Simulation summary

Nb- and N-doped o-ZrO2 (Pca2₁), Nb on 12.5% of cation sites and N on 6.25% of anion sites, stress-free, one quasi-random Zr28Nb4O60N4 cell, uniform polarization reversal through the tetragonal structure by DFT (r2SCAN) (remark: the same calculation in r2SCAN+rVV10 missed its lab check; the tetragonal structure is distorted; real films switch at far lower fields) -> intrinsic E_c from the steepest slope of the path (forward) 8.5 MV/cm, E_c (intrinsic, max. path slope, backward) 9.9 MV/cm
Ta(110) with 3.3 Cl/nm² on the terrace, etch step *TaCl3 + *Cl → TaCl4(g) (the Ta is an adatom, and takes Cl from the terrace), 1.23 nm² cell by r2SCAN+rVV10 (remark: not checked against measurements; a structure isn't fully relaxed; its electronic state is in doubt) -> activation energy 0.94 eV, E_a,reverse relative to an intermediate 0.06 eV
tetragonal (P42/nmc) ZrO2 with Cr on 12.5% of the cation sites and compensating vacancies on 3.12% of the O sites, stress-free, one quasi-random Zr28Cr4O62 cell by DFT (PBEsol) (remark: the same calculation in r2SCAN+rVV10 missed its lab check; the tetragonal cell is distorted, and is tetragonal only on average) -> ⟨ε^S⟩, static relative permittivity 34.9, smallest principal static relative permittivity, strain-clamped 24.1, intermediate principal static κ at fixed strain 28.9, largest principal static dielectric constant at fixed strain 51.6
an isolated pair of neutral Si and Y atoms, lowest electronic state found by scalar-relativistic r2SCAN -> energy of the second-lowest electron configuration found relative to the lowest at r = 0.6 Å 0.57 eV, energy of the second-lowest electron configuration found relative to the lowest at r = 0.7 Å 0.50 eV, energy of the second-lowest electron configuration found relative to the lowest at r = 0.8 Å 0.90 eV, energy of the second-lowest electron configuration found relative to the lowest at r = 0.9 Å 0.17 eV, energy of the second-lowest electron configuration found relative to the lowest at r = 1 Å 0.31 eV, energy of the second-lowest electron configuration found relative to the lowest at r = 1.1 Å 0.84 eV
B3 aluminum monophosphide, Al-site W, with the pure elements as reservoirs by rev-vdW-DF2 with HSE06 band edges (remark: not checked against measurements) -> defect formation energy at mid-gap 3.56 eV, stable charge state q at midgap E_F 1 e
bare Cu(111) vs. methylated amorphous SiO2 standing in for SiOCH, σ(Si-CH3) = 2.8 nm⁻², σ(OH) = 1.4 nm⁻², initial uptake of bis(ethylcyclopentadienyl)ruthenium after the inhibitor 1,3-dimethylimidazol-2-ylidene (100 Pa; a full layer wherever it stays), precursor at 10 Pa by transition-state theory on r2SCAN+rVV10 (no better than guessing on published processes) (remark: this method missed its lab check on sticking probabilities; first steps on ideal surfaces, not a film's selectivity; one patch of a glass that a learned potential made; the slab may have a lower form; this approach missed its lab check on selectivity; uptake on Cu(111) is rough; uptake on SiOCH may be too high) -> log10 of the uptake rate ratio of Cu(111) to SiOCH at 250 °C -1.4, log10 of the uptake rate ratio of Cu(111) to SiOCH at 350 °C -1.8
bare GaAs (110) substrate, surface As atom (bonded to 3 Ga; level with the surface's top heavy atom; one of 6 alike) by HSE06 ΔSCF on r2SCAN+rVV10 geometries -> XPS chemical shift of As 3d5/2 from the substrate component -0.21 eV
cristobalite-like GeSe2 (space group I-42d), N on Se's site by hybrid DFT (HSE06) (remark: a lower state may be missing; not checked against measurements) -> ZPL (e⁻ capture at q = 0) 1.93 eV, relaxation energy E_rel (electron capture, initial charge 0) 0.51 eV, average phonon energy ⟨ħω⟩ for electron trapping at a defect of charge 0 37 meV, Huang–Rhys factor S (lower bound, electron capture, q = 0) 13.7, configuration-coordinate crossing-point barrier for electron capture by the 0 charge state 1.00 eV, emission maximum assuming radiative electron capture by a center of charge 0 1.42 eV